DFT results

When a Lu8Y7TiO18(O2)7(1-11) slab (P1) is calculated with DFT-r2SCAN (remark: may be polar), the surface energy is 1.1 J/m².
When a CrSi15N32(13-41) slab (R-3) is calculated with DFT-r2SCAN (remark: may be polar), the surface energy is 3.0 J/m².
When a Sm2Rh3Zn(20-25) slab (R-3m) is calculated with DFT-r2SCAN, the surface energy is 1.5 J/m².
We ran DFT-r2SCAN on a Pt2Te(11-23) slab (P63/mmc) and found that its surface energy is 0.8 J/m².